Computed values

With DFT (LDA), we obtain for the (110) Cu₇Ag₂ surface in #71 (6.3 Å film) (remark: doubtful: it includes the strain energy of another functional's geometry) a surface energy of 1.56 J/m².
Calculations on the (11-20) surface of Zr2S3 in R-3 (9.2 Å film) with DFT-PBEsol yield a surface energy of 0.87 J/m².
With SevenNet-l3i5 (machine-learned potential), we obtain for the (101) YCa₃ surface in #129 (11.1 Å film) a surface energy of 0.36 J/m².
With SOGGA, we obtain for the (100) Al₄Np surface in #74 (4.4 Å film) (remark: not the ground state; doubtful: it includes the strain energy of another functional's geometry) a surface energy of 1.59 J/m².
Calculations on the (110) SnZnCa surface in #216 (4.7 Å film) with hybrid DFT (HSE06) (remark: doubtful: it includes the strain energy of another functional's geometry) yield a surface energy of 0.77 J/m².
Calculations on the (100) surface of Ti4VIr3 in I4/mmm (4.3 Å film) with PET-OMat-S (machine-learned potential) yield a surface energy of 1.97 J/m².
Calculations on the (110) surface of CoPt3Cu2 in Pmm2 (8.7 Å film) with DFT (r2SCAN) yield a surface energy of 1.58 J/m².
Calculations on the (110) Ga₂AgSc₈ surface in #12 (13.3 Å film) with DFT (LDA) (remark: doubtful: it includes the strain energy of another functional's geometry) yield a surface energy of 1.63 J/m².
Calculations on the (0001) surface of Rh3Al4 in R-3m (6.7 Å film) with DFT-PBEsol yield a surface energy of 1.67 J/m².
With r²SCAN+SOC, we obtain for the (110) SnAgMg surface in #216 (13.7 Å film) (remark: doubtful: it includes the strain energy of another functional's geometry) a surface energy of 0.85 J/m².
Calculations on the (11-20) lead monosulfide surface in #194 (8.1 Å film) with vdW-DF-cx (remark: doubtful: it includes the strain energy of another functional's geometry) yield a surface energy of 0.51 J/m².
Calculations on the (100) AgRaPoF surface in #129 (9.4 Å film) with N12 yield a surface energy of 0.18 J/m².
With DFT (r2SCAN), we obtain for the (10-11) W₃V₂Ti₂ surface in #166 (11.2 Å film) a surface energy of 2.57 J/m².
With PET-OMAD-S (machine-learned potential), we obtain for the (100) V₂HfCaO₈ surface in #119 (3.5 Å film) a surface energy of 0.65 J/m².
With MACE-MPA-0 (machine-learned potential), we obtain for the (11-20) AlMo₂WN₄ surface in #156 (5.9 Å film) a surface energy of 1.31 J/m².
With rev-vdW-DF2, we obtain for the (100) SnIr₂LaSb surface in #129 (4.4 Å film) (remark: doubtful: it includes the strain energy of another functional's geometry) a surface energy of 0.83 J/m².
Calculations on the (010) surface of La3Ga3Ge in Imm2 (8.8 Å film) with hybrid DFT (HSE06) (remark: doubtful: it includes the strain energy of another functional's geometry) yield a surface energy of 1.22 J/m².
Calculations on the (100) surface of MoPd2 in Cmcm (12.3 Å film) with DFT (r2SCAN) yield a surface energy of 2.35 J/m².
Calculations on the (100) thallium gallium selenide surface in #140 (15.9 Å film) with MS1 (remark: doubtful: it includes the strain energy of another functional's geometry) yield a surface energy of 0.14 J/m².
With MACE-MPA-0 (machine-learned potential), we obtain for the (100) OsK₂CsO₄ surface in #119 (12.8 Å film) a surface energy of 0.33 J/m².
With DFT-PBEsol, we obtain for the (100) MnMgRbCl₆ surface in #5 (13.0 Å film) a surface energy of 0.14 J/m².
Calculations on the (001) TiZrN surface in #12 (19.7 Å film) with vdW-DF-C09 (remark: doubtful: it includes the strain energy of another functional's geometry) yield a surface energy of 2.23 J/m².
With optB88-vdW, we obtain for the (11-20) Ni₂CoFe surface in #164 (4.9 Å film) (remark: doubtful: it includes the strain energy of another functional's geometry) a surface energy of 2.78 J/m².
With DFT (r2SCAN), we obtain for the (110) CsCl-type HgCa surface (13.1 Å film) a surface energy of 0.64 J/m².
Calculations on the (101) V₅Se₄ surface in #87 (12.3 Å film) with r²SCAN+SOC (remark: doubtful: it includes the strain energy of another functional's geometry) yield a surface energy of 1.25 J/m².
With hybrid DFT (HSE06), we obtain for the (100) Cu₃CoTi₄ surface in #107 (6.4 Å film) (remark: doubtful: it includes the strain energy of another functional's geometry) a surface energy of 1.91 J/m².
With DFT (LDA), we obtain for the (110) surface of Sc2NiIn in P4/mmm (11.2 Å film) (remark: doubtful: it includes the strain energy of another functional's geometry) a surface energy of 1.38 J/m².
Calculations on the (11-20) Al₄ZnAs₄Se surface in #160 (8.0 Å film) with rSCAN (remark: doubtful: it includes the strain energy of another functional's geometry) yield a surface energy of 0.75 J/m².
Calculations on the (0001) ErH₃O₃ surface in #176 (7.0 Å film) with DFT-PBEsol (remark: not the ground state; doubtful: the reference from which the result counts may be unsound) yield a surface energy of 0.50 J/m².
Calculations on the (100) Sn₂PbTe₃ surface in #71 (11.2 Å film) with DFT (r2SCAN) yield a surface energy of 0.32 J/m².
With PET-OMAD-S (machine-learned potential), we obtain for the (110) GaTi₂Ge₃ surface in #38 (7.7 Å film) a surface energy of 1.40 J/m².
With hybrid DFT (HSE06), we obtain for the (001) Cu₈Pt surface in #139 (3.6 Å film) (remark: doubtful: it includes the strain energy of another functional's geometry) a surface energy of 1.47 J/m².